DFT results

1. amorphous HfO2 bearing 6.7 OH groups per square nanometer, O atom (bonded to C, and to Hf of the surface; accepting an H bond from O) of intact adsorbed HCHO, θ = 0.84 nm⁻²: r2SCAN on r2SCAN+rVV10 geometries (remark: one small patch, and a learned potential made the glass; at best metastable, as a reacted form is lower; a bond of the surface opens) Bader charge of O (ground state) -1.25 e, Bader charge of O (with the core hole, counting its charge) -0.72 e, adsorbate's gain of Bader electrons with the core hole (which overstates the charge transfer) 0.31